compound & space group & case & theory & remark & result & experiment \\
\hline
intermetallic V$_5$Ni & P2/m, no. 10 & ε$_{biax}$ = +1% in the (001) plane & BEEF-vdW & - & density of states within about 0.2 eV of the Fermi energy 1.325 states/eV per atom; strain energy E$_s$ 1.916 meV/atom; average in-plane normal stress (+ tensile, − compressive) 2.374 GPa & - \\
intermetallic Ru$_2$AuAl$_3$ & P4/mmm, no. 123 & at the lattice parameters of Ru$_2$CuAl$_3$ & r²SCAN & - & density of states within about 0.2 eV of the Fermi energy 0.207 states/eV per atom; orientationally averaged unscreened plasma frequency 5.596 eV; basal-plane Drude plasma energy ħω_p 6.098 eV; ω$_p$ ∥ c 4.425 eV; product of resistivity and electron mean free path, averaged over directions 14.05 10⁻¹⁶ Ω m²; resistivity–mean free path product in the basal plane 11.70 10⁻¹⁶ Ω m² & - \\
cubic ZrN & - & ε$_{biax}$ = -1.6% in the (111) plane & LAK & - & density of states within about 0.2 eV of the Fermi energy 0.325 states/eV per atom; mean Fermi speed 10.15 10⁵ m/s; average in-plane normal stress (+ tensile, − compressive) -7.068 GPa & - \\
intermetallic AgCu$_2$Al & P4/mmm, no. 123 & - & HSE06 & - & density of states within about 0.2 eV of the Fermi energy 0.225 states/eV per atom; mean Fermi speed 13.65 10⁵ m/s & - \\
Zr$_4$SbC$_2$As & P-6m2, no. 187 & - & PBEsol & doubtful: the average over energy may be far from the value at the Fermi level itself, and can even change the other way & density of states within about 0.2 eV of the Fermi energy 0.478 states/eV per atom & - \\
intermetallic CoNi$_3$Cu$_2$Sn$_2$ & Fmmm, no. 69 & under 3 GPa & r²SCAN & - & density of states within about 0.2 eV of the Fermi energy 0.410 states/eV per atom & - \\
Ba2Rh & P-3m1 & on the lattice of Ba2Au & HSE06 & - & density of states within about 0.2 eV of the Fermi energy 0.672 states/eV per atom; mean Fermi speed 4.390 10⁵ m/s & - \\
Ba$_2$CuNiGe$_6$ (barium copper nickel germanide) & Amm2, no. 38 & under 2 GPa & HSE06 & - & density of states within about 0.2 eV of the Fermi energy 0.270 states/eV per atom & - \\
GeSi6C & R3m & +2.4% uniaxial strain along [1-100] & LDA & - & density of states within about 0.2 eV of the Fermi energy 0.037 states/eV per atom; strain energy E$_s$ 5.055 meV/atom; axial stress under uniaxial loading (tensile positive) 3.829 GPa & - \\
LaYBi2 & R-3m & -0.5% biaxial strain in the (10-10) plane & r²SCAN & - & density of states within about 0.2 eV of the Fermi energy 0.106 states/eV per atom; strain energy E$_s$ 0.518 meV/atom; average in-plane normal stress (+ tensile, − compressive) -0.484 GPa & - \\
intermetallic Y$_5$Zn & P4/mmm, no. 123 & - & LDA & - & density of states within about 0.2 eV of the Fermi energy 1.223 states/eV per atom & - \\
intermetallic LuZnGa$_5$ & P4/mmm, no. 123 & - & r²SCAN & - & density of states within about 0.2 eV of the Fermi energy 0.286 states/eV per atom & - \\
Ta$_2$Nb$_2$VN$_5$ (tantalum niobium vanadium nitride) & P-6m2, no. 187 & - & TM & - & density of states within about 0.2 eV of the Fermi energy 0.079 states/eV per atom & - \\
LaZnGe (lanthanum zinc germanide) & P6/mmm, no. 191 & - & BLYP & - & density of states within about 0.2 eV of the Fermi energy 0.747 states/eV per atom & - \\
TiWNiAl & F-43m & - & SCAN & - & density of states within about 0.2 eV of the Fermi energy 1.199 states/eV per atom; mean Fermi speed 2.303 10⁵ m/s & - \\
intermetallic Ta$_3$Mo$_2$ & R-3m, no. 166 & - & optB88-vdW & - & density of states within about 0.2 eV of the Fermi energy 0.714 states/eV per atom & - \\
intermetallic TaNiAl & Imma, no. 74 & at the lattice parameters of TaAgAl & optPBE-vdW & - & density of states within about 0.2 eV of the Fermi energy 1.223 states/eV per atom & - \\
intermetallic MnAl & P4/mmm, no. 123 & under 10 GPa & r²SCAN & - & density of states within about 0.2 eV of the Fermi energy 0.545 states/eV per atom; mean Fermi speed 4.688 10⁵ m/s; electron spin polarization in an energy window around E$_F$ -26.17 %; largest on-site spin moment 2.790 Bohr magnetons & MnAl (τ, P4/mmm) at ambient pressure: ordered moment 1.94 μB (for Mn) \\
TiVP & P-62m & - & PBEsol & - & density of states within about 0.2 eV of the Fermi energy 1.250 states/eV per atom; G$_{VRH}$ 105.8 GPa; modulus of elasticity (Hill average) 270.0 GPa; elastic stiffness constant C$_{11}$ 340.3 GPa; elastic stiffness constant C$_{12}$ 149.9 GPa; elastic stiffness constant C$_{13}$ 135.6 GPa & - \\
SnPtSSe$_3$ & P3m1, no. 156 & - & optB88-vdW & - & density of states within about 0.2 eV of the Fermi energy 0.142 states/eV per atom & - \\
TaS$_2$ (tantalum sulfide) & R-3m, no. 166 & uniaxially strained by -1.6% along [1-100] & rVV10 & - & density of states within about 0.2 eV of the Fermi energy 0.525 states/eV per atom; mean Fermi speed 5.049 10⁵ m/s; strain energy E$_s$ 2.384 meV/atom; axial stress under uniaxial loading (tensile positive) -2.389 GPa & - \\
intermetallic AgIrCuAl$_3$ & P2/m, no. 10 & at the lattice parameters of RuIrCuAl$_3$ & PBEsol+SOC & - & density of states within about 0.2 eV of the Fermi energy 0.352 states/eV per atom & - \\
In$_2$AlP$_2$Bi & P-3m1, no. 164 & - & HSE06 & - & density of states within about 0.2 eV of the Fermi energy 0.286 states/eV per atom & - \\
GaAl$_3$AsBi$_3$ & P3m1, no. 156 & - & optB88-vdW & - & density of states within about 0.2 eV of the Fermi energy 0.079 states/eV per atom & - \\
intermetallic Ti$_4$Cr & I4/m, no. 87 & - & PBEsol & - & density of states within about 0.2 eV of the Fermi energy 1.410 states/eV per atom; G$_{VRH}$ 39.97 GPa; modulus of elasticity (Hill average) 108.4 GPa; elastic stiffness constant C$_{11}$ 172.1 GPa; elastic stiffness constant C$_{12}$ 104.2 GPa; elastic stiffness constant C$_{13}$ 87.04 GPa & - \\
intermetallic Cu$_2$Al & Cmmm, no. 65 & - & r²SCAN+rVV10 & - & density of states within about 0.2 eV of the Fermi energy 0.236 states/eV per atom & - \\
rhombohedral BaBiO$_3$ & - & uniaxially strained by +0.8% along [0001] & rMS-RPBEl & - & density of states within about 0.2 eV of the Fermi energy 0.086 states/eV per atom; strain energy E$_s$ 0.325 meV/atom; axial stress under uniaxial loading (tensile positive) 0.933 GPa & - \\
YZn2Si2 & C2/m & - & PBEsol & - & density of states within about 0.2 eV of the Fermi energy 0.331 states/eV per atom; G$_{VRH}$ 14.41 GPa; modulus of elasticity (Hill average) 41.17 GPa; orientationally averaged unscreened plasma frequency 5.825 eV; product of resistivity and electron mean free path, averaged over directions 12.52 10⁻¹⁶ Ω m²; ν$_{VRH}$ 0.429 & - \\
HfPtNiSi$_2$ (hafnium platinum nickel silicide) & I-4m2, no. 119 & - & HSE06 & - & density of states within about 0.2 eV of the Fermi energy 0.445 states/eV per atom; elastic stiffness constant C$_{11}$ -364.7 GPa; elastic stiffness constant C$_{12}$ 728.8 GPa; elastic stiffness constant C$_{13}$ 185.3 GPa; elastic stiffness constant C$_{33}$ 306.6 GPa; elastic stiffness constant C$_{44}$ 78.25 GPa & - \\
TaMoAu2 & Cmmm & - & optB88-vdW & - & density of states within about 0.2 eV of the Fermi energy 0.880 states/eV per atom; mean Fermi speed 4.199 10⁵ m/s & - \\
intermetallic CuGaAl & F-43m, no. 216 & - & mBEEF & - & density of states within about 0.2 eV of the Fermi energy 0.272 states/eV per atom; mean Fermi speed 12.14 10⁵ m/s & - \\
CrC (chromium carbide) & Fm-3m, no. 225 & - & LDA & - & density of states within about 0.2 eV of the Fermi energy 1.029 states/eV per atom; mean Fermi speed 3.249 10⁵ m/s; largest on-site spin moment 0.000 Bohr magnetons & - \\